First-principles data

In2 Se3 (space group R3m), interstitial H atom (H_i) by r2SCAN+rVV10, against HSE06's band edges => E_f(H_i⁺, EF = E_VBM) 0.01 eV
YPa3N4 (space group P4/nmm) by r²SCAN => shear elastic modulus 105 GPa, Young's modulus 271 GPa
Ca3 Er1 Li1 O5 (space group C2) by r2SCANh (remark: 4f levels left out) => computed E_gap 5.21 eV
F6 Sb1 Tl1 (space group R-3) by r²SCAN => volume 16.1 Å³/atom
ilmenite MgSnO3, (01-12) surface plane by the study of adsorption in HSE06 (starting from r2SCAN's structures) => adsorption energy E_ads of H at the HSE06 level -0.75 eV
Cd2 P2 Se6 (space group C2/c) by r2SCAN+rVV10 => formation energy -0.36 eV/atom
Hf5Si3 (space group P63/mcm), (10-11) surface by r²SCAN => surface energy γ 2.20 J m⁻²
Ag3 In2 O12 P3 (space group Ia-3d), N at the O position (N_O) by the study of a defect (r2SCAN, against HSE06's band edges, with one trapped carrier's self-interaction removed) => ΔHf of the defect at EF = E_VBM + Eg/2 in its most favorable growth limit 4.21 eV
BeHfN2 (space group P3m1) by r²SCAN => formation energy -1.46 eV/atom
Fe3 N4 Zn1 (space group P-43m) by r²SCAN => formation energy -0.05 eV/atom
Au1 Ru1 V2 (space group P4/nmm) by r²SCAN => maximum local magnetic moment 1.44 μB, spontaneous magnetization 0.00 T, modulus of the electron spin polarization P(EF) 0.00 %, FM stabilisation energy against the most favourable competing order -36 meV per magnetic atom
Al2MoO6 (space group P42/mnm) by r²SCAN => computed E_gap 1.22 eV